Computed values

crystal & symmetry & theory & remark & mixing enthalpy with respect to C2/m SrCa5Se6 and C2/m SrCd5Se6 [meV/atom] \\
\hline
SrCa2Cd3Se6 & C2 & r²SCAN & doubtful: the cell and its end members may not have kept one structure & 20.48 \\